Calculated properties

Task: estimate the rev-vdW-DF2 result for monoclinic Hf2VTiSi4 (Pm).
Answer: mean density of states in a window of roughly ±0.2 eV centred on EF 0.483 states/eV per atom